{"compound": "amorphous-phase HfO2, θ(F) = 6.7 nm⁻²", "system": "reaction Hf* + 4 F* + 4 Hacac(g) → Hf vacancy + Hf(acac)4(g) + 4 HF(g) at a top Hf atom (originally bonded to 5 F and 1 O), 1.19 nm^2 surface supercell", "method": "r²SCAN+rVV10", "remark": "this method missed its lab check on which materials etch; one patch of a glass that a learned potential made; the surface is metastable, as it has a lower form", "overall reaction energy per atom removed [eV]": 4.27}
{"compound": "a-InGaZnO4 (low density, 5.53 g/cc)", "system": "O atom (bonded to 2 In, 1 Ga and 1 Zn at 1.84 to 2.38 Å), defect-free, melt-quenched sample 7", "method": "LAK on r²SCAN geometries", "remark": "such values missed their lab check; a learned potential made the glass", "C_Q(¹⁷O) [MHz]": -2.51}
{"compound": "AlRu", "space_group": "Pm-3m", "system": "diffusion of interstitial sulfur", "method": "r²SCAN+rVV10 + harmonic transition-state theory on rescaled r²SCAN geometries and vibrations", "remark": "not checked against measurements; most of the impurity would be trapped at vacancies, so a measured diffusivity would be lower", "base-10 logarithm of the diffusivity D (m²/s) at 100 °C": -21.2, "base-10 logarithm of the diffusivity D (m²/s) at 400 °C": -14.3, "base-10 logarithm of the diffusivity D (m²/s) at 800 °C": -11.2, "Arrhenius activation energy E_a of diffusion at 400 °C [eV]": 1.14, "log10 of the diffusion pre-exponential factor D_0 (m²/s) at 400 °C": -5.8}
{"compound": "thermal ALD of Rh on Rh(111) from RhCp(CO)2, then O2", "system": "doses: 10 Pa for 2 s then 100 Pa for 10 s, with 5 s purges", "method": "a mean-field microkinetic model on RPBE//rev-vdW-DF2 (worse than guessing on published processes)", "remark": "this model missed its lab check; the model has no sink for the precursor's carbon, so any that stays limits growth; self-limited growth", "net GPC (Rh, 300 °C) [atoms/nm²]": 3.9}
{"compound": "gaseous PFCl2", "system": "name: dichlorofluorophosphine", "method": "CCSD(T)//ωB97X-D3(BJ)", "remark": "not checked against measurements", "IP_ad [eV]": 10.16, "adiabatic electron affinity (AEA) [eV]": 1.06, "E(neutral) − E(anion) at the anion's equilibrium geometry [eV]": 3.61}
{"compound": "amorphous indium gallium zinc oxide with an atomic ratio of In:Ga:Zn = 1:2:1", "system": "O vacancy (charge +1; the missing O was bonded to 2 Ga and 1 Zn; nearest metals Ga at 1.6 Å, Zn at 2.6 Å, Ga at 2.7 Å, Ga at 2.9 Å and Ga at 3.1 Å)", "method": "LAK on r²SCAN geometries", "remark": "not checked against measurements; a learned potential made the glass; this form is never the stable one in HSE06", "rms width of the whole ESR spectrum from In, Ga and H hyperfine coupling [mT]": 131.6, "standard deviation σ of the entire In, Ga and H hyperfine pattern in ESR after removing the nucleus with the largest contribution [mT]": 8.3, "participation ratio P of the spin distribution (~170-atom cell, whole cell = 1)": 0.026}
{"compound": "heavily doped SiGe (F-43m) with 3.12% substitution of Ge by In ([In] = 7.3×10²⁰ cm⁻³)", "system": "neutral dopants arranged periodically in an ordered alloy, fixed undoped r2SCAN cell, without spin-orbit interaction", "method": "TASK on r²SCAN geometries", "remark": "not checked against measurements", "dopant-induced energy shift of the lowest-lying state split from the valence-band edge [eV]": -0.913, "spectral weight carried by the lowest component of the split valence band maximum [%]": 8, "dopant-induced energy shift of the second-lowest-lying state split from the valence-band edge [eV]": 0.175, "spectral weight of the second-lowest sublevel of the split valence band edge [%]": 91}
{"compound": "splitting of an adsorbed OC(O)C(O)O molecule into 2 CO2 adspecies on Cu(111)", "method": "harmonic transition-state theory on r²SCAN+rVV10//rev-vdW-DF2", "remark": "the same calculation in rev-vdW-DF2 missed its lab check on barriers", "base-10 logarithm of the forward reaction rate constant in s⁻¹ at 200 °C": 3.6, "base-10 logarithm of the forward reaction rate constant in s⁻¹ at 300 °C": 5.5, "base-10 logarithm of the forward reaction rate constant in s⁻¹ at 400 °C": 6.9, "log10 of the reverse rate constant in s⁻¹ at 300 °C, per site at unit coverages": -2.7}
{"compound": "pristine Ru(0001)", "system": "reaction RuO4 → RuO4* (between the inhibitors) at a full inhibitor layer of butanal (bound by butanal → C4H7O* + ½ H2; 3.8 per nm²), 1.57 nm² supercell, gas pressure 10 Pa", "method": "transition-state theory on r²SCAN+rVV10", "remark": "not checked against measurements; from a constrained structure, not a true saddle; the adsorbed precursor is ionized, so this holds only at about one per cell; the inhibitors move aside, over an unknown barrier; the top may be a constrained point on the way into the layer; with estimated vibrations", "log10 of the first-order pre-exponential factor for reaction of the adsorbed species in s⁻¹ at 250 °C": 12.1, "log10[k(250 °C)/s⁻¹] for the adsorbed precursor state reacting": 6.8}
{"compound": "a-Si3N4 surface at coverages of 4.3 nm⁻² for NH2 and 4.3 nm⁻² for NH", "system": "surface N atom (bonded to 2 H and Si, and to Zr of the adsorbate; donating 2 H bonds to N; 0.8 Å below the adsorbate-free surface's top heavy atom) beside intact adsorbed Zr(NMe2)4, areal coverage of 0.86 per square nanometer", "method": "HSE06 ΔSCF on r²SCAN+rVV10 geometries", "remark": "its lab check passed, but had no case like this; one small patch, and a learned potential made the glass; the surface is metastable, as it has a lower form; partly dissociated, with a bond stretched by over 18%; a bond of the surface opens", "N 1s XPS peak position on a binding-energy scale zeroed at the adsorbate-free surface's vacuum level and calibrated with one measured line [eV]": 402.46, "N 1s chemical shift referenced to the substrate's own N 1s line [eV]": 1.39}
{"compound": "Si-Si scission by H2O(l) (Si model cluster: Si(OH)3-SiH3)", "system": "+3 explicit H2O, pure H2O, associative", "method": "LC-ωPBE-D3(BJ)/SMD//B3LYP-D4", "remark": "this method missed its lab check", "Gibbs energy ΔG of the post-reactive complex relative to the reactants at infinite separation (25 °C) [kJ/mol]": -89.6}
{"compound": "the gas-phase reaction AlF2I → AlFI + F", "method": "a collision-limit estimate on PBE0-D3(BJ) with Lindemann falloff", "remark": "not checked against measurements", "log10 of the upper-bound first-order rate constant (s⁻¹) at 300 °C under 100 Pa of N2": -41.0}
{"compound": "C-type Y2O3", "system": "N_{i} center", "method": "r²SCAN with HSE06 band edges", "remark": "a lower state may be missing; the guest may have taken a host atom's site; the host's gap may be too narrow", "(3−/−) CTL above the VBM [eV]": 3.47, "(3−/−) CTL below the CBM [eV]": 2.18}
{"compound": "gas-phase reaction Se(OiPr)2 → SeH(OiPr) + Me2CO", "method": "transition-state theory on ωB97M(2)//PBE0-D3(BJ)", "remark": "not checked against measurements", "log10 of the high-pressure-limit rate constant in s⁻¹ at 200 °C": -12.2, "log10 of the high-pressure-limit rate constant in s⁻¹ at 300 °C": -7.7, "log10 of the high-pressure-limit rate constant in s⁻¹ at 400 °C": -4.5}
{"compound": "bulk GaF3", "space_group": "R-3c", "system": "etch reaction GaF3(s) + 3 CH3OH(g) → Ga(OCH3)3(g) + 3 HF(g)", "method": "RPBE//r²SCAN+rVV10", "remark": "only r2SCAN+rVV10 has a lab check's verdict", "overall reaction energy per atom removed [eV]": 2.12}
{"compound": "bare, unpassivated (0001) surface of the α polymorph of Al2O3", "system": "Nb atom (in Cl4Nb; bonded to 4 Cl, and to 3 O of the surface) of reacted NbCl5 (split into Cl4Nb (on Al and O) and Cl (on Al)), areal coverage of 0.73 per square nanometer", "method": "r²SCAN+rVV10", "remark": "other products may be lower", "minimum Nb–Cl bond length [Å]": 2.32, "Nb-Cl bond length (max) [Å]": 2.63, "shortest Nb(adsorbate)–O(surface) bond length [Å]": 1.89, "largest Nb(adsorbate)–O(surface) bond distance [Å]": 2.23, "vertical offset Δz from the highest non-H atom of the pre-adsorption surface [Å]": 1.5}
{"compound": "interstitial N in a stack of orthorhombic Hf0.5Zr0.5O2 between TiN(111) electrodes with 5.6 more O per nm²", "system": "interface #1, 1.5 Å from the electrode's outermost atomic layer, 6.3×10¹³/cm²", "method": "HSE06", "remark": "one site in one model; the defect moves or rebonds away from this site; run without spin", "change in the electrode's Bader electron count caused by the defect": -0.40, "q_B(N), the net Bader charge [e]": -1.87}
{"compound": "P-3m1 Pt2Al3(01-12) with a flat, clean surface", "system": "periodic surface cell of 151 Å²", "method": "PBEsol + Boltzmann transport", "remark": "the same calculation in r2SCAN missed its lab check on pure metals", "1 - p (0 for a specular surface)": 0.516, "direction-averaged (ρ − ρ_bulk)·d per surface of a thick film [μΩ cm nm]": 14.73, "thickness-normalised excess resistivity Δρ·d for one surface of a thick film, current in the [2-1-10] direction [μΩ cm nm]": 3.05, "thickness-normalised excess resistivity Δρ·d for one surface of a thick film, current in the [01-1-1] direction [μΩ cm nm]": 26.78, "diffuse scattering fraction 1 - p before relaxation (0 for specular scattering)": 0.505, "excess resistivity × film thickness per surface, thick-film limit, assuming completely diffuse surface scattering [μΩ cm nm]": 28.58}
{"compound": "clean NiSi(010) (Pnma setting, b the shortest axis)", "system": "surface Ni atom (bonded to 4 Si, and to C and Al of the adsorbate; 0.3 Å above the adsorbate-free surface's top heavy atom) beside intact adsorbed AlMe2Cl, areal coverage of 0.89 per square nanometer", "method": "RPBE ΔSCF on r²SCAN+rVV10 geometries", "remark": "its lab check passed, but had no case like this; the thin slab distorts; the surface is metastable, as it has a lower form; its calibration, in a metal, may not carry over; at best metastable, as a reacted form is lower", "Ni 2p3/2 core-level binding energy (CLBE, Fermi-level reference, aligned to one measured peak) [eV]": 853.08}
{"compound": "gaseous GeCl2Br2", "system": "name: dibromodichlorogermane", "method": "ωB97M-V//ωB97X-D3(BJ)", "Br 4p contribution to the orbital from which the electron is removed in vertical ionisation [%]": 98, "r_rms (ionized orbital, vertical ionization) [Å]": 2.2}
{"compound": "parallel bilayer of SnSe2 on GaSe midway between AbbA BcA and AbbA CaB stacking", "system": "sites labeled bottom to top, uppercase for anions and lowercase for cations, strained to the same lattice parameter", "method": "LDA", "remark": "not checked against measurements", "energy measured from the AbbA BcA stacking sequence [meV per unit cell]": 19.82, "perpendicular distance between facing atomic planes of neighbouring layers [Å]": 3.132, "electrostatic potential jump from the vacuum below to the vacuum above [mV]": -71.3}
{"compound": "an isolated pair of neutral Sc and Re atoms", "system": "lowest electronic state found, positive if the Re end is positive", "method": "scalar-relativistic r²SCAN", "net electric dipole at a pair distance of 0.3 Å [D]": 0.22, "net electric dipole at a pair distance of 0.35 Å [D]": 3.45, "net electric dipole at a pair distance of 0.4 Å [D]": 2.27, "net electric dipole at a pair distance of 0.45 Å [D]": 0.29, "net electric dipole at a pair distance of 0.5 Å [D]": -1.57, "net electric dipole at a pair distance of 0.6 Å [D]": -2.18}
{"compound": "amorphous indium gallium zinc oxide with an atomic ratio of In:Ga:Zn = 4:1:1", "system": "O atom (bonded to 3 In; to 4 In without the defect; 2.83 Å from the defect) at interstitial H (charge -1; as a hydroxyl; nearest metals In at 2.6 Å, In at 2.6 Å, Zn at 2.7 Å, In at 2.8 Å and In at 2.8 Å)", "method": "HSE06 on r²SCAN geometries", "remark": "such values missed their lab check; a learned potential made the glass; metals trap two of the electrons, and in HSE06 such forms are almost never as stable as charge +1; the sign means little, as η is near 1", "C_Q(¹⁷O) [MHz]": -3.88}
{"compound": "reaction Ti(N(CH3)2)2(NH3)Cl* → Ti(N(CH3)2)2Cl* + NH3* on N/Ti-terminated TiN(100)", "method": "harmonic transition-state theory on r²SCAN+rVV10//rev-vdW-DF2", "remark": "the same calculation in rev-vdW-DF2 missed its lab check on barriers; no saddle was found on the path", "base-10 logarithm of the forward reaction rate constant in s⁻¹ at 200 °C": 8.0, "base-10 logarithm of the forward reaction rate constant in s⁻¹ at 300 °C": 9.0, "base-10 logarithm of the forward reaction rate constant in s⁻¹ at 400 °C": 9.6, "log10 of the reverse rate constant in s⁻¹ at 300 °C, per site at unit coverages": 9.7}
{"compound": "[Fe(C3H4N2)(OH)(H2O)4]⁺ in aqueous solution", "system": "octahedral, quintet, ligand bound by 1 ring N, protonated at ring N; ligand, in any protonation state: imidazole", "method": "B3LYP-D4/C-PCM with no outer waters", "O–H bond length for the most positively charged H [Å]": 0.971, "vibrational ZPE [kJ/mol]": 475.2, "CN of Fe": 6}
{"compound": "the aqueous cleavage of the B-O bond of B(OH)2-OSi(OH)3 (a cluster model of borosilicate glass) by acid hydrolysis with H3O⁺", "system": "1 further explicit water, etchant at 1 mol/L, associative path", "method": "B3LYP-D4/C-PCM", "remark": "this method missed its lab check; with so few waters the separated reactants lie too high, so the etchant seems too reactive", "Gibbs free energy at 25 °C of the upper point relative to the lower point (points taken from the ωB97M-V barrier) [kJ/mol]": 73.1}
{"compound": "gas-phase reaction InCl2(O2CH) → InHCl2 + CO2", "method": "r²SCAN-D4//PBE0-D3(BJ)", "remark": "not checked against measurements", "one-step enthalpic barrier at 298 K [kJ/mol]": 140.3}
{"compound": "bare Ir(111) surface", "system": "surface Ir atom (bonded to H and 9 Ir, and to Si of the adsorbate; 0.2 Å above the adsorbate-free surface's top heavy atom; one of 3 alike) beside reacted SiH3Cl (split into ClSi (on Ir) and 3 × H (on Ir)), areal coverage of 0.98 per square nanometer", "method": "PBEsol ΔSCF on r²SCAN+rVV10 geometries", "remark": "its lab check passed, but had no case like this; other products may be lower", "Ir 4f7/2 core-level binding energy (CLBE, Fermi-level reference, aligned to one measured peak) [eV]": 60.72, "Ir 4f7/2 chemical shift referenced to the substrate's own Ir 4f7/2 line [eV]": -0.09}
{"compound": "Si-covered W(110) surface (atomic Si adlayer)", "system": "cell cross-section 1.14 nm^2", "method": "rev-vdW-DF2", "remark": "lies above a mixture of thinner and denser layers in rev-vdW-DF2", "E_f per adsorbate at 7.9 nm⁻² (average, referenced to SiH4(g) and H2(g)) [eV]": -1.17}
{"compound": "In5Y3", "space_group": "Cmcm", "system": "relaxed using the r2SCAN functional, b the shortest axis and c the longest", "method": "r²SCAN", "a-axis ρ₀λ figure of merit in the constant-mean-free-path approximation [×10⁻¹⁶ Ω m²]": 21.1, "(ρ₀λ)_b, constant mean free path [×10⁻¹⁶ Ω m²]": 30.3, "ρλ along the c axis at constant λ [×10⁻¹⁶ Ω m²]": 21.4, "resistivity times electron mean free path (same λ for all states, from the directional mean of the conductivity) [×10⁻¹⁶ Ω m²]": 23.6}
{"compound": "OH-terminated α-cristobalite SiO2(101) with 4.9 single Si-OH groups per nm²", "system": "band of the Si-O stretch of OH bonded to Si (mixed with the bend of OH bonded to Si; motion of the slab's own bonds; 3 modes per cell) at the reacting site before the step O-H* + SiMe2(NMe2)2 → O-SiMe2(NMe2)* + HNMe2, supercell cross-section 1.6 nm²", "method": "PBEsol", "average length of the bonds undergoing the stretching vibration [Å]": 1.641}
{"compound": "gaseous GaCl3(py)⁺", "system": "doublet, cation of: trichloro(pyridine)gallium", "method": "ωB97X-D3(BJ)", "maximum Hirshfeld spin population on a single Cl atom": 0.50, "Hirshfeld spin population on the pyridine ligand": 0.00}